Calculated properties

* tetragonal YIr2In7 (I4/mmm): r2SCAN meta-GGA Bader charge of Ir -1.37 e